According to Meep, on r²SCAN, Cr (space group Pm-3n) has a wire-grid PER at 193 nm of 12.5 dB and a TM transmittance of the wire-grid polarizer at 193 nm of 31 %. At the HSE06 level, Ta3O8 (space group Pmc21) shows a calculated density of 7.55 g/cm³ and an energy relative to the most stable decomposition products of 117 meV/atom. According to HSE06, GaGe₃C₃N (space group Pm, No. 6) has a calculated band gap of 2.9 eV. According to r²SCAN, RuY₆O₁₂ (space group R3̄, No. 148) has a V/N of 13 Å³/atom. According to r²SCAN+U, with HSE06's ε∞, NiCu₂SiO₅ (space group C2/m, No. 12) has a total (electronic + ionic) dielectric constant of 7. According to Meep, on r²SCAN, Pd₄Fe (space group I4/m, No. 87) has a wire-grid PER at 193 nm of 8.7 dB and a TM transmittance of the wire-grid polarizer at 193 nm of 23 %. According to r²SCAN+U with independent particles and HSE06's gap, at long wavelengths, MnMgLa₂O₆ (space group R3̄, No. 148) (gap: HSE06, wavelength: 193, thickness: 500) has a zero-frequency IPA refractive index n(0) of 2.19 and a zero-frequency birefringence at the independent-particle level of 0.039. At the optB86b-vdW level, GaHo (space group Cmcm, No. 63) shows a calculated density of 8.46 g/cm³, an energy relative to the most stable decomposition products of -33 meV/atom and a density of states at the Fermi energy of 0.88 per eV per atom. At the r²SCAN level, BiLuS₃ (space group R3c, No. 161) shows a r2SCAN-BTE κl ∥ a at 300 K of 2.25 W m-1 K-1, a b-axis lattice thermal conductivity at 300 K from the Boltzmann transport equation with r2SCAN of 2.25 W m-1 K-1, a lattice thermal conductivity along the c axis at 300 K (BTE, r2SCAN) of 2.68 W m-1 K-1, a phonon MFP at 50% of cumulative κL at 300 K from the Boltzmann transport equation with r2SCAN of 37.6 nm, an isotopically pure average lattice thermal conductivity at 300 K (r2SCAN, BTE) of 2.40 W m-1 K-1 and a relative weight of four-phonon processes in the scattering of heat-conducting phonons at 300 K (r2SCAN Boltzmann transport) of 10.1 %. At the r²SCAN level, VMg₅N₅ (space group Pbcm, No. 57) shows a B0 of 129 GPa. At the HSE06 level, Ti3GeO8 (space group P2/m) (remark: without LO-TO splitting) shows a highest-frequency Γ mode without LO–TO splitting of 841 cm-1. At the r²SCAN level, BeCd₃Te₄ (space group P4̄3m, No. 215) shows a calculated density of 5.61 g/cm³, an energy relative to the most stable decomposition products of 32 meV/atom and an energy of cohesion of 2.52 eV/atom. According to r²SCAN+rVV10, SbSe₂ (space group P3̄m1, No. 164) has a formation energy from the elements of -0.2 eV/atom. At the r²SCAN level, the (110) surface plane of Al₄Ta₂Ca (space group I4/mmm, No. 139) shows a specific surface energy of 1.6 J/m². According to r²SCAN+D4, Zr3Se (space group P42/n) has a formation energy from the elements of -0.8 eV/atom. According to r²SCAN+U, with HSE06's ε∞, zircon VGdO₄ has a total (electronic + ionic) dielectric constant of 11. According to r²SCAN, In₈Pd₆Li (space group R3̄, No. 148) has a net magnetization of 0.0 μB/atom. According to r²SCAN, Ir₂Ru₃La₈ (space group C2/m, No. 12) has a V/N of 30 Å³/atom. At the r²SCAN+rVV10 level, the (011̄2) surface plane of In₃PTe₃ (space group R3m, No. 160) (remark: may be polar) shows a specific surface energy of 0.6 J/m². At the r²SCAN+rVV10 level, Mg2ZnS3 (space group Cc) shows a V/N of 21 Å³/atom. According to HSE06, AlSr₃N₃ (space group P6₃/m, No. 176) has a calculated band gap of 1.4 eV. According to r²SCAN, the (100) surface of Cu2ZnSiTe2Se2 (space group C2) has an ionization potential of 4.7 eV. According to r²SCAN, ordered Ga₀.₂Al₀.₈Sb (space group Imm2, No. 44) has a formation energy from the elements of -0.3 eV/atom. Experimentally, AlYO3 (Pnma) has a thermal conductivity of 11 W/(m K) (orthorhombic) and a thermal conductivity of 11 W/(m K) (orthorhombic, single crystal, 300 K, undoped). At the r²SCAN level, AlYO₃ (space group Pnma, No. 62) shows a r2SCAN-BTE κl ∥ a at 300 K of 9.76 W m-1 K-1, a b-axis lattice thermal conductivity at 300 K from the Boltzmann transport equation with r2SCAN of 12.27 W m-1 K-1, a lattice thermal conductivity along the c axis at 300 K (BTE, r2SCAN) of 11.87 W m-1 K-1, a phonon MFP at 50% of cumulative κL at 300 K from the Boltzmann transport equation with r2SCAN of 79.9 nm, an isotopically pure average lattice thermal conductivity at 300 K (r2SCAN, BTE) of 11.33 W m-1 K-1 and a relative weight of four-phonon processes in the scattering of heat-conducting phonons at 300 K (r2SCAN Boltzmann transport) of 3.3 %.